Computed values

Cd2AlIn3O8 (space group R-3m) by hybrid DFT (HSE06) => a-axis length 6.414 Å, lattice parameter c 15.27 Å, ρ_calc 6.632 g/cc, average nearest-neighbour interatomic distance 2.059 Å
Sc6SnGeTe4 (space group C2/m) by DFT (r2SCAN) => ρ_calc 5.389 g/cc, average nearest-neighbour interatomic distance 2.841 Å, a-axis length 21.56 Å, unit-cell edge length b 4.109 Å, lattice parameter c 7.157 Å, conventional unit cell angle β 109.2 °
Pb7Bi2 (space group P-31m) by DFT (r2SCAN) (remark: doubtful: the k-mesh, or the interpolation on it, may be too coarse) => a-axis length 6.207 Å, lattice parameter c 8.470 Å, average nearest-neighbour interatomic distance 3.477 Å, shortest Pb–neighbor distance in the first coordination shell 3.476 Å, longest Pb–X distance (X = first-shell neighbor) 3.585 Å
Fe5Pt4Pd (space group Pmmm) by EAM (force field) => volume per atom 13 Å³/atom
C34H24O2 (space group C2/c) by rVV10 => ΔHf -0.1 eV atom⁻¹
Ba2CaNAs (space group P4/mmm), same cell size and shape as Sr2CaNAs by hybrid DFT (HSE06) => calculated electronic band gap 0.0 eV
YTi2N3 (space group I4/mmm), +1% biaxial strain in the (001) plane by DFT (r2SCAN) (remark: doubtful: the average over energy may be far from the value at the Fermi level itself, and can even change the other way) => density of electronic states g(E) within roughly 0.2 eV on either side of the Fermi level 0.410 states/eV per atom
ordered MoTe1.25S0.75 (space group Cm), +4.5% shear, axes [001] and [010] by DD-r2SCANH => calculated minimum direct energy gap 1.317 eV
Sb2O3 (space group P21/m), P = 8 GPa by LDA (VWN) => average electron effective mass 0.58 m₀
Hf6Sn2As (space group P-62m) by DFT-PBEsol => K0 133 GPa
Pt3S3TeSe2 (space group Cm), ε_biax = +0.8% in the (001) plane by DFT-PBEsol => volume per atom 20 Å³/atom
CoNi4Cu3 (space group P2/m), ε_biax = +2% in the (001) plane by PBEsol+SOC => net magnetic moment μ 0.4 μB per atom